## 5-cation-layer free-standing R3 HfO$_{2}$(111) slab, indexed on a 5.1 × 5.1 × 5.1 Å cell, with 1 × (OH⁻ added on the positive face and H⁺ added on the negative face) per 44 Å² cell, faces named by its polarization as cut
LDA on r²SCAN+rVV10 geometries results
remark: not checked against measurements; the film left that phase as it relaxed, and what it became depends on the search; sensitive to the arrangement of H
vacuum level at the polarization's positive face minus that at its negative face: 0.50 eV

## unsupported (111) nanosheet comprising 3 cationic layers of orthorhombic Pca21-ZrO$_{2}$, c as the polar axis, uptake of 4 H$_{2}$O per surface in a 46 Å² cell
HSE06 on r²SCAN+rVV10 geometries results
remark: not checked against measurements; some molecules are loosely bound and turn easily; sensitive to the arrangement of H
vacuum level at the polarization's positive face minus that at its negative face: -0.59 eV
change in ionisation energy from the bare film (from the bulk band edge, mean of both faces): -1.45 eV

## unsupported (001) nanosheet comprising 3 cationic layers of orthorhombic Pca21-Hf$_{0.5}$Zr$_{0.5}$O$_{2}$, polar axis along c, alternating Hf and Zr planes, 1 OH⁻ adsorbed on the positive surface and 1 H⁺ on the negative surface per 26 Å² cell
PBEsol on r²SCAN+rVV10 geometries results
remark: not checked against measurements; sensitive to the arrangement of H
vacuum level at the polarization's positive face minus that at its negative face: -0.23 eV